{"compound": "monoclinic HfO2", "system": "Ba–S defect pair (Ba_Hf–S_O), charge 0, on the O site with 3 Hf at 2.04 to 2.14 Å, atom: Ba with 6 O at 2.34 to 2.64 Å and 1 S at 2.74 Å, part of the defect", "method": "HSE06 ΔSCF on r2SCAN geometries", "remark": "such values missed their lab check, which had only other elements", "Ba 3d core-level shift with respect to Ba_Hf in the -2 charge state [eV]": 1.09}